Within PBEsol, ScTaB2 [Pmn21] (-0.75% biaxial strain in the (010) plane) is found to have a longest Ta–neighbour distance in the first coordination sphere of 2.594 angstrom and an out-of-plane strain ε⊥ for the (010) orientation of 0.403 %.
orthorhombic tantalum(V) oxide (Ta2O5) [Cmmm] (+1% uniaxial strain along [010]) was studied in PBE, where its longest Ta–neighbour distance in the first coordination sphere equals 2.250 angstrom and its ⟨ε⊥⟩ equals -0.281 %.
Within PBEsol, orthorhombic KNaNbO6Ta [Pmmm] (-2.4% biaxial strain in the (100) plane) is found to have a longest Ta–neighbour distance in the first coordination sphere of 2.000 angstrom and an out-of-plane strain ε⊥ for the (100) orientation of 0.869 %.
orthorhombic Mo5Ta3 [Pmmm] (-1.5% biaxial strain in the (010) plane) was studied in r2SCAN, where its longest Ta–neighbour distance in the first coordination sphere equals 3.250 angstrom and its out-of-plane strain ε⊥ for the (010) orientation equals 1.510 %.
orthorhombic Cu3GaNi3Ta [Pmmm] (at 4 GPa) was studied in PBEsol, where its longest Ta–neighbour distance in the first coordination sphere equals 2.646 angstrom and its volume strain εV equals -1.941 %.
monoclinic C3Ta2Zr [P2_1/m] (+0.5% uniaxial strain along [001]) was studied in r2SCAN, where its longest Ta–neighbour distance in the first coordination sphere equals 2.265 angstrom and its ⟨ε⊥⟩ equals -0.121 %.
Within r2SCAN, monoclinic ordered Ta0.5Nb0.5N [C2/m] (at 1.5 GPa) is found to have a longest Ta–neighbour distance in the first coordination sphere of 2.248 angstrom and a volume strain εV of -0.475 %.
orthorhombic Si4Ta2TiZr [Pmmm] (at 1.5 GPa) was studied in PBEsol, where its longest Ta–neighbour distance in the first coordination sphere equals 3.013 angstrom and its volume strain εV equals -0.944 %.
monoclinic S8TaW3 [Cm] (+1% biaxial strain in the (100) plane) was studied in PBE+D3(BJ), where its longest Ta–neighbour distance in the first coordination sphere equals 2.476 angstrom and its out-of-plane strain ε⊥ for the (100) orientation equals -0.387 %.
orthorhombic Si4TaTi [F222] (+1.5% uniaxial strain along [100]) was studied in r2SCAN, where its longest Ta–neighbour distance in the first coordination sphere equals 2.817 angstrom and its ⟨ε⊥⟩ equals -0.204 %.
Within r2SCAN, orthorhombic ordered Ta0.4Nb0.6C [Immm] (-0.75% uniaxial strain along [100]) is found to have a longest Ta–neighbour distance in the first coordination sphere of 2.242 angstrom and a ⟨ε⊥⟩ of 0.173 %.
Within PBE, K6TaNbO16 [C2] (-1% biaxial strain in the (001) plane) is found to have a longest Ta–neighbour distance in the first coordination sphere of 2.074 angstrom and an out-of-plane strain ε⊥ for the (001) orientation of 0.920 %.
orthorhombic O4TaV [Cmmm] (-0.8% biaxial strain in the (001) plane) was studied in PBE, where its longest Ta–neighbour distance in the first coordination sphere equals 2.011 angstrom and its out-of-plane strain ε⊥ for the (001) orientation equals 0.635 %.
Within r2SCAN, LaTaSe4 [Cmc21] (at 1.5 GPa) is found to have a longest Ta–neighbour distance in the first coordination sphere of 2.764 angstrom and a volume strain εV of -3.352 %.
monoclinic C4Nb2TaTi [P2/m] (+0.8% biaxial strain in the (010) plane) was studied in r2SCAN, where its longest Ta–neighbour distance in the first coordination sphere equals 2.227 angstrom and its out-of-plane strain ε⊥ for the (010) orientation equals -0.450 %.
orthorhombic CSiSnTa [Pmm2] was studied in r2SCAN, where its longest Ta–neighbour distance in the first coordination sphere equals 3.108 angstrom.
Within PBEsol, monoclinic aluminium tantalate (AlTaO4) [C2/m] (-2% biaxial strain in the (001) plane) is found to have a longest Ta–neighbour distance in the first coordination sphere of 2.290 angstrom and an out-of-plane strain ε⊥ for the (001) orientation of 1.223 %.
Within PBE, monoclinic O5TaV [Pm] (at 6 GPa) is found to have a longest Ta–neighbour distance in the first coordination sphere of 2.086 angstrom and a volume strain εV of -7.040 %.
Ti3TaSi4 [Pmmm] (-2.4% uniaxial strain along [001]) was studied in PBEsol, where its longest Ta–neighbour distance in the first coordination sphere equals 2.858 angstrom and its ⟨ε⊥⟩ equals 1.100 %.
InTaCl8 [P2] (-0.75% biaxial strain in the (010) plane) was studied in PBE+D3(BJ), where its longest Ta–neighbour distance in the first coordination sphere equals 2.581 angstrom and its out-of-plane strain ε⊥ for the (010) orientation equals 0.799 %.
monoclinic AsNbPTa [Cm] (-0.75% uniaxial strain along [010]) was studied in PBEsol, where its longest Ta–neighbour distance in the first coordination sphere equals 2.617 angstrom and its ⟨ε⊥⟩ equals 0.243 %.
Within PBE, orthorhombic ordered Ta0.25Nb0.75N [Pmm2] is found to have a longest Ta–neighbour distance in the first coordination sphere of 2.247 angstrom.
Within r²SCAN+D3(BJ), monoclinic Hf2Se8TaZr [P2/m] (-1% uniaxial strain along [010]) is found to have a longest Ta–neighbour distance in the first coordination sphere of 2.617 angstrom.
Ta3VO10 [Pm] (+1.2% biaxial strain in the (001) plane) was studied in LDA, where its longest Ta–neighbour distance in the first coordination sphere equals 2.192 angstrom and its out-of-plane strain ε⊥ for the (001) orientation equals -1.074 %.
Within PBE, Li2TaNbO6 [C2] (+0.75% biaxial strain in the (001) plane) is found to have a longest Ta–neighbour distance in the first coordination sphere of 2.073 angstrom and an out-of-plane strain ε⊥ for the (001) orientation of 0.427 %.
Within r2SCAN, monoclinic ordered Ta0.5Nb0.5C [C2/m] (+1.6% uniaxial strain along [001]) is found to have a longest Ta–neighbour distance in the first coordination sphere of 2.250 angstrom and a ⟨ε⊥⟩ of -0.388 %.
monoclinic Nb2O10TaV [Pm] (+0.75% uniaxial strain along [100]) was studied in r²SCAN+D3(BJ), where its longest Ta–neighbour distance in the first coordination sphere equals 2.165 angstrom and its ⟨ε⊥⟩ equals -0.332 %.
Within PBE, orthorhombic Al4Co6TaTi [Pmm2] (-1.5% biaxial strain in the (001) plane) is found to have a longest Ta–neighbour distance in the first coordination sphere of 2.557 angstrom and an out-of-plane strain ε⊥ for the (001) orientation of 1.499 %.
Within PBE+D3(BJ), TaPtS4 [P2/m] (at 2 GPa) is found to have a longest Ta–neighbour distance in the first coordination sphere of 2.472 angstrom and a volume strain εV of -4.340 %.
orthorhombic GaO8ScTa2 [Imm2] (at 7.5 GPa) was studied in PBE, where its longest Ta–neighbour distance in the first coordination sphere equals 2.065 angstrom and its volume strain εV equals -3.473 %.
TaW [P2/m] (+1% uniaxial strain along [100]) was studied in r2SCAN, where its longest Ta–neighbour distance in the first coordination sphere equals 3.337 angstrom and its ⟨ε⊥⟩ equals -0.366 %.
orthorhombic CNTaW [Pmm2] (-1% biaxial strain in the (001) plane) was studied in PBEsol, where its longest Ta–neighbour distance in the first coordination sphere equals 2.214 angstrom and its out-of-plane strain ε⊥ for the (001) orientation equals 0.593 %.